MoTa6 in R-3m
functional: r²SCAN
unscreened Drude ħω_p: 6.59 eV
minimum Drude plasma frequency over polarization directions: 6.36 eV
lowest plasmon energy ħω_pl: 22.55 eV
plasmonic figure of merit −ε′/ε″ at 633 nm: 0.05
solar absorptivity of the opaque material: 33 %
visible light transmittance of a 10 nm film: 30 %

In4Mg in P4/mmm
functional: r²SCAN
unscreened Drude ħω_p: 7.56 eV
minimum Drude plasma frequency over polarization directions: 7.13 eV
lowest plasmon energy ħω_pl: 11.25 eV
plasmonic figure of merit −ε′/ε″ at 633 nm: 3.0
solar absorptivity of the opaque material: 10 %
visible light transmittance of a 10 nm film: 15 %

Zn3RhCa4 in Pmm2
functional: r²SCAN
unscreened Drude ħω_p: 3.60 eV
minimum Drude plasma frequency over polarization directions: 2.60 eV
lowest plasmon energy ħω_pl: 10.36 eV
plasmonic figure of merit −ε′/ε″ at 633 nm: 0.78
solar absorptivity of the opaque material: 33 %
visible light transmittance of a 10 nm film: 40 %

Sn2Sc6Ge in P-62m
functional: r²SCAN
unscreened Drude ħω_p: 1.64 eV
minimum Drude plasma frequency over polarization directions: 1.10 eV
lowest plasmon energy ħω_pl: 14.51 eV
solar absorptivity of the opaque material: 53 %
visible light transmittance of a 10 nm film: 27 %
hyperbolic window width: 0.00 eV

NiTb2As2 in P63/mmc
functional: r²SCAN
unscreened Drude ħω_p: 2.13 eV
minimum Drude plasma frequency over polarization directions: 1.64 eV
lowest plasmon energy ħω_pl: 16.61 eV
solar absorptivity of the opaque material: 57 %
visible light transmittance of a 10 nm film: 34 %
hyperbolic window width: 0.13 eV

Sn2Sr3N2 in I4/mmm
functional: r²SCAN
unscreened Drude ħω_p: 3.76 eV
minimum Drude plasma frequency over polarization directions: 1.37 eV
lowest plasmon energy ħω_pl: 11.81 eV
solar absorptivity of the opaque material: 53 %
visible light transmittance of a 10 nm film: 54 %
hyperbolic window width: 1.04 eV

AuPt2Ge4 in R-3m
functional: r²SCAN
unscreened Drude ħω_p: 5.55 eV
minimum Drude plasma frequency over polarization directions: 4.21 eV
lowest plasmon energy ħω_pl: 16.60 eV
plasmonic figure of merit −ε′/ε″ at 633 nm: 0.49
solar absorptivity of the opaque material: 34 %
visible light transmittance of a 10 nm film: 23 %

TlZr3S in Cmcm
functional: r²SCAN
unscreened Drude ħω_p: 3.15 eV
minimum Drude plasma frequency over polarization directions: 2.39 eV
lowest plasmon energy ħω_pl: 16.83 eV
solar absorptivity of the opaque material: 46 %
visible light transmittance of a 10 nm film: 26 %
hyperbolic window width: 0.00 eV

SrCaNi8Sn4 in I422
functional: r²SCAN
unscreened Drude ħω_p: 3.33 eV
minimum Drude plasma frequency over polarization directions: 3.00 eV
lowest plasmon energy ħω_pl: 13.55 eV
plasmonic figure of merit −ε′/ε″ at 633 nm: 0.13
solar absorptivity of the opaque material: 45 %
visible light transmittance of a 10 nm film: 42 %

AlNi7 in Fm-3m
functional: r²SCAN
unscreened Drude ħω_p: 5.26 eV
plasmonic figure of merit −ε′/ε″ at 633 nm: 0.57
solar absorptivity of the opaque material: 29 %
visible light transmittance of a 10 nm film: 25 %
mean interband ε″ (800–2500 nm): 51

In5Te in Cmmm
functional: r²SCAN
unscreened Drude ħω_p: 4.99 eV
minimum Drude plasma frequency over polarization directions: 4.59 eV
lowest plasmon energy ħω_pl: 11.49 eV
plasmonic figure of merit −ε′/ε″ at 633 nm: 0.89
solar absorptivity of the opaque material: 23 %
visible light transmittance of a 10 nm film: 13 %

IrV2B2 in Pnnm
functional: r²SCAN
unscreened Drude ħω_p: 3.44 eV
minimum Drude plasma frequency over polarization directions: 2.73 eV
plasmonic figure of merit −ε′/ε″ at 633 nm: 0.04
solar absorptivity of the opaque material: 38 %
visible light transmittance of a 10 nm film: 19 %
hyperbolic window width: 0.00 eV

Cu4Ni3Ca2 in Fmmm
functional: r²SCAN
unscreened Drude ħω_p: 3.84 eV
minimum Drude plasma frequency over polarization directions: 3.74 eV
lowest plasmon energy ħω_pl: 9.46 eV
plasmonic figure of merit −ε′/ε″ at 633 nm: 0.48
solar absorptivity of the opaque material: 38 %
visible light transmittance of a 10 nm film: 30 %

Ga2ZnCu2Pt2 in C2/m
functional: r²SCAN
unscreened Drude ħω_p: 6.44 eV
minimum Drude plasma frequency over polarization directions: 4.76 eV
lowest plasmon energy ħω_pl: 16.51 eV
plasmonic figure of merit −ε′/ε″ at 633 nm: 0.47
solar absorptivity of the opaque material: 34 %
visible light transmittance of a 10 nm film: 30 %

SnMnMo2N in P4/mmm
functional: r²SCAN
unscreened Drude ħω_p: 4.31 eV
lowest plasmon energy ħω_pl: 19.15 eV
plasmonic figure of merit −ε′/ε″ at 633 nm: 0.11
solar absorptivity of the opaque material: 39 %
visible light transmittance of a 10 nm film: 22 %
hyperbolic window width: 0.00 eV

CuZr4P in P4/mcc
functional: r²SCAN
unscreened Drude ħω_p: 3.06 eV
minimum Drude plasma frequency over polarization directions: 2.63 eV
lowest plasmon energy ħω_pl: 16.88 eV
plasmonic figure of merit −ε′/ε″ at 633 nm: 0.12
solar absorptivity of the opaque material: 39 %
visible light transmittance of a 10 nm film: 22 %

Sr3Cu2Sn4 in C2/m
functional: r²SCAN
unscreened Drude ħω_p: 3.17 eV
minimum Drude plasma frequency over polarization directions: 1.93 eV
lowest plasmon energy ħω_pl: 11.56 eV
solar absorptivity of the opaque material: 55 %
visible light transmittance of a 10 nm film: 32 %
hyperbolic window width: 0.08 eV

Cr3Ge in Pm-3n
functional: r²SCAN
unscreened Drude ħω_p: 2.73 eV
lowest plasmon energy ħω_pl: 20.43 eV
solar absorptivity of the opaque material: 44 %
visible light transmittance of a 10 nm film: 19 %
mean interband ε″ (800–2500 nm): 34

Ni2CuSb in I4/mmm
functional: r²SCAN
unscreened Drude ħω_p: 6.68 eV
minimum Drude plasma frequency over polarization directions: 6.62 eV
lowest plasmon energy ħω_pl: 19.40 eV
solar absorptivity of the opaque material: 42 %
visible light transmittance of a 10 nm film: 36 %
mean interband ε″ (800–2500 nm): 4.3

Ru6HfCaB4 in Pmmm
functional: r²SCAN
unscreened Drude ħω_p: 4.05 eV
minimum Drude plasma frequency over polarization directions: 2.92 eV
lowest plasmon energy ħω_pl: 10.40 eV
plasmonic figure of merit −ε′/ε″ at 633 nm: 0.05
solar absorptivity of the opaque material: 40 %
visible light transmittance of a 10 nm film: 33 %

Sn7Pd2Ba3 in Cmmm
functional: r²SCAN
unscreened Drude ħω_p: 4.01 eV
minimum Drude plasma frequency over polarization directions: 2.53 eV
lowest plasmon energy ħω_pl: 11.53 eV
plasmonic figure of merit −ε′/ε″ at 633 nm: 0.30
solar absorptivity of the opaque material: 39 %
visible light transmittance of a 10 nm film: 32 %

Ag4Y3Sr in P4/mmm
functional: r²SCAN
unscreened Drude ħω_p: 4.81 eV
minimum Drude plasma frequency over polarization directions: 4.73 eV
lowest plasmon energy ħω_pl: 10.98 eV
plasmonic figure of merit −ε′/ε″ at 633 nm: 0.47
solar absorptivity of the opaque material: 38 %
visible light transmittance of a 10 nm film: 52 %

AlPd6Sc5 in Immm
functional: r²SCAN
unscreened Drude ħω_p: 4.84 eV
minimum Drude plasma frequency over polarization directions: 4.30 eV
lowest plasmon energy ħω_pl: 11.72 eV
plasmonic figure of merit −ε′/ε″ at 633 nm: 0.72
solar absorptivity of the opaque material: 37 %
visible light transmittance of a 10 nm film: 55 %

Ir5Zr4Mg in P4/mmm
functional: r²SCAN
unscreened Drude ħω_p: 5.21 eV
minimum Drude plasma frequency over polarization directions: 1.73 eV
lowest plasmon energy ħω_pl: 14.40 eV
plasmonic figure of merit −ε′/ε″ at 633 nm: 0.12
solar absorptivity of the opaque material: 41 %
visible light transmittance of a 10 nm film: 32 %

AgY2 in Pnma
functional: r²SCAN
unscreened Drude ħω_p: 2.01 eV
minimum Drude plasma frequency over polarization directions: 1.84 eV
lowest plasmon energy ħω_pl: 11.49 eV
plasmonic figure of merit −ε′/ε″ at 633 nm: 0.17
solar absorptivity of the opaque material: 46 %
visible light transmittance of a 10 nm film: 34 %

ZrLaSb2 in R-3m
functional: r²SCAN+rVV10
unscreened Drude ħω_p: 3.73 eV
minimum Drude plasma frequency over polarization directions: 3.64 eV
lowest plasmon energy ħω_pl: 14.96 eV
solar absorptivity of the opaque material: 56 %
visible light transmittance of a 10 nm film: 34 %
hyperbolic window width: 0.00 eV

ZnNiYGe2 in I-4m2
functional: r²SCAN
unscreened Drude ħω_p: 4.11 eV
minimum Drude plasma frequency over polarization directions: 3.56 eV
lowest plasmon energy ħω_pl: 15.81 eV
interband absorption onset energy: 0.49 eV
plasmonic figure of merit −ε′/ε″ at 633 nm: 0.01
solar absorptivity of the opaque material: 46 %

TaVW4 in P4/mmm
functional: r²SCAN
unscreened Drude ħω_p: 6.56 eV
minimum Drude plasma frequency over polarization directions: 6.11 eV
lowest plasmon energy ħω_pl: 15.49 eV
plasmonic figure of merit −ε′/ε″ at 633 nm: 0.04
solar absorptivity of the opaque material: 37 %
visible light transmittance of a 10 nm film: 20 %

ZrNiH in Cmcm
functional: r²SCAN
unscreened Drude ħω_p: 4.63 eV
minimum Drude plasma frequency over polarization directions: 2.70 eV
lowest plasmon energy ħω_pl: 13.08 eV
plasmonic figure of merit −ε′/ε″ at 633 nm: 0.08
solar absorptivity of the opaque material: 41 %
visible light transmittance of a 10 nm film: 22 %

Sc2Mg3Zn3 in R3m
functional: r²SCAN
unscreened Drude ħω_p: 4.59 eV
minimum Drude plasma frequency over polarization directions: 4.41 eV
lowest plasmon energy ħω_pl: 12.54 eV
plasmonic figure of merit −ε′/ε″ at 633 nm: 0.05
solar absorptivity of the opaque material: 41 %
visible light transmittance of a 10 nm film: 28 %

RhCa2B in R3m
functional: r²SCAN+rVV10
unscreened Drude ħω_p: 4.41 eV
minimum Drude plasma frequency over polarization directions: 2.49 eV
lowest plasmon energy ħω_pl: 8.80 eV
plasmonic figure of merit −ε′/ε″ at 633 nm: 0.16
solar absorptivity of the opaque material: 39 %
visible light transmittance of a 10 nm film: 36 %

ordered YTe0.75S0.25 in R-3m
functional: r²SCAN+rVV10
unscreened Drude ħω_p: 2.76 eV
minimum Drude plasma frequency over polarization directions: 2.07 eV
lowest plasmon energy ħω_pl: 16.29 eV
plasmonic figure of merit −ε′/ε″ at 633 nm: 0.88
solar absorptivity of the opaque material: 45 %
visible light transmittance of a 10 nm film: 72 %